Crystal & System & Functional & Remark & Result \\
\hline
amorphous Ga-Zn oxide (Ga:Zn = 1:5) & O atom (bonded to 4 Zn; 3.00 Å from the defect) at an O vacancy (charge 0; the missing O was bonded to 1 Ga and 2 Zn; nearest metals Ga at 1.5 Å, Zn at 1.5 Å, Zn at 2.2 Å, Zn at 3.2 Å and Zn at 3.6 Å) & r²SCAN & such values missed their lab check; a learned potential made the glass; the sign means little, as η is near 1 & oxygen-17 quadrupolar coupling C_Q -0.90 MHz; asymmetry parameter of the nuclear quadrupole interaction 0.91 \\
non-crystalline In–Ga–Zn oxide with [In]:[Ga]:[Zn] = 1:4:1 & O atom (bonded to 2 Ga and 2 Zn; 2.87 Å from the defect) at an O vacancy (charge +2; the missing O was bonded to 1 Ga and 2 Zn; nearest metals Ga at 2.2 Å, Zn at 2.4 Å, Zn at 2.6 Å, Ga at 3.2 Å and Ga at 3.5 Å) & r²SCAN & such values missed their lab check; a learned potential made the glass; includes a lasting rearrangement of the glass & oxygen-17 quadrupolar coupling C_Q 3.45 MHz; asymmetry parameter of the nuclear quadrupole interaction 0.65 \\
amorphous In-Zn oxide (In:Zn = 1:3) & O atom (bonded to 4 Zn; 3.95 Å from the defect) at interstitial H (charge -1; as H on metal; nearest metals Zn at 1.6 Å, Zn at 1.7 Å, Zn at 2.0 Å, Zn at 2.6 Å and Zn at 3.4 Å) & HSE06 on r2SCAN geometries & such values missed their lab check; a learned potential made the glass; usually not the lowest form at this charge & oxygen-17 quadrupolar coupling C_Q -1.93 MHz \\
non-crystalline In–Ga–Zn oxide with [In]:[Ga]:[Zn] = 3:1:1 & O atom (bonded to 1 In, 1 Ga and 2 Zn; 2.71 Å from the defect) at interstitial H (charge +1; as a hydroxyl; nearest metals Zn at 2.2 Å, In at 2.4 Å, In at 2.6 Å, Ga at 2.6 Å and In at 2.9 Å) & HSE06 on r2SCAN geometries & such values missed their lab check; a learned potential made the glass & oxygen-17 quadrupolar coupling C_Q 2.03 MHz \\
amorphous GaZnO_x (Ga/Zn = 1/1) & O atom (bonded to 2 Ga and 1 Zn; 3.61 Å from the defect) at interstitial H (charge +1; as a hydroxyl; nearest metals Ga at 2.3 Å, Zn at 2.4 Å, Zn at 2.5 Å, Ga at 2.7 Å and Ga at 2.8 Å) & r²SCAN & such values missed their lab check; a learned potential made the glass & oxygen-17 quadrupolar coupling C_Q 4.54 MHz; asymmetry parameter of the nuclear quadrupole interaction 0.36 \\
amorphous Ga-Zn oxide (Ga:Zn = 1:2) & O atom (bonded to 3 Zn; 3.95 Å from the defect) at an O vacancy (charge +2; the missing O was bonded to 1 Ga and 2 Zn; nearest metals Zn at 2.4 Å, Ga at 2.4 Å, Zn at 3.0 Å, Zn at 3.2 Å and Zn at 3.5 Å) & LAK on r2SCAN geometries & such values missed their lab check; a learned potential made the glass & oxygen-17 quadrupolar coupling C_Q 3.94 MHz \\
non-crystalline In–Ga–Zn oxide with [In]:[Ga]:[Zn] = 2:1:3 & O atom (bonded to 4 Zn; 2.92 Å from the defect) at an O vacancy (charge +2; the missing O was bonded to 1 In, 1 Ga and 2 Zn; nearest metals Zn at 2.1 Å, Zn at 2.3 Å, In at 2.4 Å, Ga at 2.4 Å and Zn at 3.3 Å) & LAK on r2SCAN geometries & such values missed their lab check; a learned potential made the glass & oxygen-17 quadrupolar coupling C_Q -2.52 MHz \\
amorphous In-Ga-Zn oxide (In:Ga:Zn = 10:1:1) & O atom (bonded to 3 In; 3.87 Å from the defect) at interstitial H (charge +1; as a hydroxyl; nearest metals In at 2.7 Å, In at 2.7 Å, In at 2.9 Å, Zn at 3.1 Å and In at 3.1 Å) & r²SCAN & such values missed their lab check; a learned potential made the glass & oxygen-17 quadrupolar coupling C_Q 5.10 MHz; asymmetry parameter of the nuclear quadrupole interaction 0.88 \\
amorphous InZnO_x (In/Zn = 1/2) & O atom (bonded to 1 In and 4 Zn; to 1 In and 3 Zn without the defect; 3.79 Å from the defect) at an O vacancy holding one H (charge +1; as H on metal; the missing O was bonded to 3 In and 2 Zn; nearest metals Zn at 1.9 Å, In at 2.1 Å, In at 2.5 Å, In at 2.7 Å and Zn at 2.7 Å) & LAK on r2SCAN geometries & such values missed their lab check; a learned potential made the glass & oxygen-17 quadrupolar coupling C_Q 2.00 MHz \\
non-crystalline In–Ga–Zn oxide with [In]:[Ga]:[Zn] = 2:1:2 & O atom (neighbours Ga at 1.90 Å (which has 4 O), Zn at 2.02 Å (4 O), In at 2.13 Å (5 O), In at 2.32 Å (5 O); 1.67 Å from the defect) at an O vacancy (charge +2; the missing O was bonded to 2 In, 1 Ga and 1 Zn; nearest metals Ga at 1.6 Å, Zn at 2.1 Å, In at 2.6 Å, In at 2.8 Å and Zn at 3.4 Å) & LAK on r2SCAN geometries & such values missed their lab check; a learned potential made the glass & oxygen-17 quadrupolar coupling C_Q -2.52 MHz; asymmetry parameter of the nuclear quadrupole interaction 0.74 \\
amorphous InZnO_x (In/Zn = 2/1) & O atom (bonded to 3 In; 3.95 Å from the defect) at an O vacancy holding one H (charge -1; as H on metal; the missing O was bonded to 4 In; nearest metals In at 2.0 Å, In at 2.2 Å, In at 2.3 Å, In at 2.6 Å and Zn at 3.5 Å) & LAK on r2SCAN geometries & such values missed their lab check; a learned potential made the glass; it may ionize in a larger cell; metals trap two of the electrons, and in HSE06 such forms are almost never as stable as charge +1 & oxygen-17 quadrupolar coupling C_Q 3.71 MHz \\
non-crystalline In–Ga–Zn oxide with [In]:[Ga]:[Zn] = 1:2:1 & O atom (bonded to 1 In, 1 Ga and 1 Zn at 1.86 to 2.17 Å), defect-free, melt-quenched sample 7 & HSE06 on r2SCAN geometries & such values missed their lab check; a learned potential made the glass & oxygen-17 quadrupolar coupling C_Q 5.33 MHz \\
non-crystalline In–Ga–Zn oxide with [In]:[Ga]:[Zn] = 1:1:2 & O atom (bonded to 1 In, 1 Ga and 1 Zn at 1.80 to 2.12 Å), defect-free, melt-quenched sample 7 & r²SCAN & such values missed their lab check; a learned potential made the glass & oxygen-17 quadrupolar coupling C_Q 5.18 MHz; asymmetry parameter of the nuclear quadrupole interaction 0.43 \\
amorphous GaZnO_x (Ga/Zn = 5/1) & O atom (of a hydroxyl; neighbours Ga at 1.89 Å (which has 4 O), Zn at 2.02 Å (4 O), Zn at 2.20 Å (5 O); H at 1.007 Å; 1.01 Å from the defect) at interstitial H (charge +1; as a hydroxyl; nearest metals Ga at 2.4 Å, Zn at 2.5 Å, Zn at 2.5 Å, Ga at 2.6 Å and Ga at 2.8 Å) & HSE06 on r2SCAN geometries & such values missed their lab check; a learned potential made the glass & oxygen-17 quadrupolar coupling C_Q -3.57 MHz; asymmetry parameter of the nuclear quadrupole interaction 0.62 \\
amorphous GaZnO_x (Ga/Zn = 2/1) & O atom (bonded to 2 Ga and 2 Zn; to 1 Ga and 2 Zn without the defect; 3.81 Å from the defect) at an O vacancy (charge 0; the missing O was bonded to 2 Ga and 2 Zn; nearest metals Zn at 2.1 Å, Ga at 2.2 Å, Ga at 2.2 Å, Zn at 2.3 Å and Ga at 3.5 Å) & LAK on r2SCAN geometries & such values missed their lab check; a learned potential made the glass & oxygen-17 quadrupolar coupling C_Q -2.91 MHz \\
non-crystalline In–Ga–Zn oxide with [In]:[Ga]:[Zn] = 2:3:1 & O atom (bonded to 1 In and 2 Ga at 1.88 to 2.23 Å), defect-free, melt-quenched sample 8 & r²SCAN & such values missed their lab check; a learned potential made the glass & oxygen-17 quadrupolar coupling C_Q 4.84 MHz; asymmetry parameter of the nuclear quadrupole interaction 0.28 \\
amorphous In-Ga oxide (In:Ga = 1:1) & O atom (bonded to 2 In and 2 Ga at 1.89 to 2.29 Å) (the higher in coupling of 2 such), defect-free, quenched sample 8 & r²SCAN & such values missed their lab check; a learned potential made the glass & oxygen-17 quadrupolar coupling C_Q 2.78 MHz; asymmetry parameter of the nuclear quadrupole interaction 0.73 \\
non-crystalline In–Ga–Zn oxide with [In]:[Ga]:[Zn] = 5:1:3 & O atom (bonded to 2 In and 1 Ga; 2.03 Å from the defect) at interstitial H (charge +1; as a hydroxyl; nearest metals Zn at 2.6 Å, In at 2.6 Å, In at 2.7 Å, In at 2.7 Å and In at 2.8 Å) & r²SCAN & such values missed their lab check; a learned potential made the glass & oxygen-17 quadrupolar coupling C_Q 4.83 MHz; asymmetry parameter of the nuclear quadrupole interaction 0.12 \\
a-Ga$_2$O$_3$ & O atom (bonded to 3 Ga; 1.91 Å from the defect) at interstitial H (charge +1; as a hydroxyl; nearest metals Ga at 2.5 Å, Ga at 2.5 Å, Ga at 2.6 Å, Ga at 2.8 Å and Ga at 2.8 Å) & r²SCAN & such values missed their lab check; a learned potential made the glass & oxygen-17 quadrupolar coupling C_Q 5.28 MHz; asymmetry parameter of the nuclear quadrupole interaction 0.40 \\
non-crystalline In–Ga–Zn oxide with [In]:[Ga]:[Zn] = 4:1:1 & O atom (bonded to 3 In and 1 Zn; 3.07 Å from the defect) at an O vacancy with one H 4.1 Å away (charge -1; as H on metal; the missing O was bonded to 3 In and 1 Ga; the metals nearest to the vacant site are In at 1.6 Å, In at 1.7 Å, In at 2.5 Å, In at 3.3 Å and In at 3.4 Å) & LAK on r2SCAN geometries & such values missed their lab check; a learned potential made the glass; it may ionize in a larger cell; metals trap two of the electrons, and in HSE06 such forms are almost never as stable as charge +1 & oxygen-17 quadrupolar coupling C_Q 3.29 MHz \\
amorphous InGaO_x (In/Ga = 1/5) & O atom (bonded to 1 In and 2 Ga at 1.84 to 2.24 Å), defect-free, melt-quenched sample 3 & HSE06 on r2SCAN geometries & such values missed their lab check; a learned potential made the glass & oxygen-17 quadrupolar coupling C_Q 5.48 MHz \\
amorphous InGaO_x (In/Ga = 1/2) & O atom (bonded to 3 In and 1 Ga at 1.89 to 2.36 Å), defect-free, melt-quenched sample 4 & HSE06 on r2SCAN geometries & such values missed their lab check; a learned potential made the glass; the sign means little, as η is near 1 & oxygen-17 quadrupolar coupling C_Q -3.09 MHz \\
non-crystalline In–Ga–Zn oxide with [In]:[Ga]:[Zn] = 3:2:1 & O atom (bonded to 2 In and 1 Ga at 1.86 to 2.18 Å), defect-free, melt-quenched sample 5 & HSE06 on r2SCAN geometries & such values missed their lab check; a learned potential made the glass & oxygen-17 quadrupolar coupling C_Q 3.03 MHz \\
non-crystalline In–Ga–Zn oxide with [In]:[Ga]:[Zn] = 5:1:6 & O atom (bonded to 1 In and 3 Zn; 2.86 Å from the defect) at interstitial H (charge -1; as a hydroxyl; nearest metals Zn at 2.3 Å, Zn at 2.4 Å, Zn at 2.5 Å, In at 2.5 Å and Zn at 2.8 Å) & LAK on r2SCAN geometries & such values missed their lab check; a learned potential made the glass; it may ionize in a larger cell; metals trap two of the electrons, and in HSE06 such forms are almost never as stable as charge +1 & oxygen-17 quadrupolar coupling C_Q 2.27 MHz \\